Simulation summary

According to DFT-r2SCAN, In1 N5 Sc3 Y1 (Imm2) has an effective mass of electrons of 0.34 m0.
According to rev-vdW-DF2, Bi4 Ge1 Te7 (P-3m1) (shear strain of +2.25% between the [1-100] and [0001] directions) has a theoretical smallest valence-to-conduction band gap at the same k-point of 0.386 eV. Experiment gives unstrained Bi4 Ge1 Te7 (P-3m1) a band gap of 0.21 eV (electrical resistivity).
At the revPBE level, Hf2 N2 S1 (P6<sub>3</sub>/mmc) shows an atomic volume of 15 Å3/atom.
According to PBE+U, F7 Hf1 Ni1 Tl1 (Cmcm) has a lattice parameter along the a axis of 6.541 Å, a unit-cell edge length b of 11.32 Å and a c of 8.069 Å.
According to DFT-PBEsol, As1 Ga2 P1 (Cm) has a lattice parameter along the a axis of 13.00 Å, a unit-cell edge length b of 3.924 Å, a c of 6.792 Å, a crystallographic density D<sub>x</sub> of 4.777 g/cm3, an average nearest-neighbor distance of 2.378 Å and a β (conventional cell) of 100.1 degrees.
According to vdW-DF, C1 N3 Ru1 Ta1 V2 (P3m1) (remark: doubtful: it includes the strain energy of another functional's geometry) has a formation energy of -0.6 eV atom⁻¹.
According to DFT-PBEsol, Ge1 Si7 (R3m) (uniaxial [0001] strain of +3%, laterally clamped) has an effective mass of electrons of 0.28 m0.
At the DFT-r2SCAN level, As2 Ga2 Zn1 (Cmmm) shows a theoretical band gap E<sub>g</sub> of 0.0 eV.